Calculations on Sn2CdMgAs4 (I-4, No. 82) with HSE06 with spin–orbit coupling yield an intrinsic σ/τ along the a axis at 600 K of 0.0012 ×10¹⁸ per Ω m s, an intrinsic σ/τ along the a axis at 900 K of 0.032 ×10¹⁸ per Ω m s, a σ_c/τ (undoped, 600 K) of 0.0012 ×10¹⁸ per Ω m s and a σ_c/τ (undoped, 900 K) of 0.032 ×10¹⁸ per Ω m s.